First-principles data

Formula	Space group	System	Theory	Result
LiAlCr2V2O8	Imm2	-	r²SCAN+U	average volume per atom 10.0 Å³/atom
Ag	C2/m	-	DFT (PBEsol)	ΔEf 0.07 eV per atom
HfNb3Se2	C2/m	(101) surface	r²SCAN+rVV10	surface energy per unit area 0.71 J m⁻²
As7Ni7RhSSe8	P1, No. 1	-	r2SCAN meta-GGA	largest atomic magnetic moment 0.83 μ_B; saturation magnetization 0.00 T; absolute value of the spin polarization at EF 0.00 %; lowest energy among non-FM spin configurations, referenced to FM -16 meV per magnetic atom
Br2F6SiZr	P-421m, No. 113	-	r2SCAN meta-GGA	calculated band-gap energy 2.45 eV
AgInS4Si	I-4, No. 82	point defect B(Si)	the study of a defect (r²SCAN, along one configuration coordinate)	acceptor-related photoluminescence bandwidth (room temperature) 0.48 eV; defect electron-phonon coupling strength (Huang-Rhys S) 19.5
RuTe4Zr	P21/m, No. 11	-	r2SCAN meta-GGA	average volume per atom 28.3 Å³/atom
Al2O4Zn spinel	Fd-3m, No. 227	-	G0W0 with spin-orbit coupling	calculated band-gap energy 7.21 eV
CaGe6Ni35Zn22	Cmmm, No. 65	-	r2SCAN meta-GGA	average volume per atom 11.8 Å³/atom
B2HfO6Zn	R-3, No. 148	-	HSE06 hybrid DFT	net magnetization 0.00 μB per atom
N4U3Zr	Cmmm, No. 65	point defect V(N)^0, at the N-rich extreme	r2SCAN meta-GGA	defect formation energy 4.40 eV
CuLi2O4P	P3221, No. 154	-	HSE06 hybrid DFT	ΔEf -2.06 eV per atom
N7Sn2Zr8	P-3m1, No. 164	-	r²SCAN+rVV10	ΔEf -1.68 eV per atom
ordered AlGe0.75Si0.25SbO6	Pmm2, No. 25	-	r²SCAN+rVV10, averaged at 300 K	mean hole effective mass mh* 1.50 m0
NNd5Se4	R-3m, No. 166	-	r2SCAN meta-GGA	volumetric mass density 7.14 g/cm³; E_compound − E_competing phases 46 meV atom⁻¹; DOS at the Fermi level 0.38 per eV per atom
TaOsIrZn	P42/mmc	-	r2SCAN meta-GGA	ΔEf -0.45 eV per atom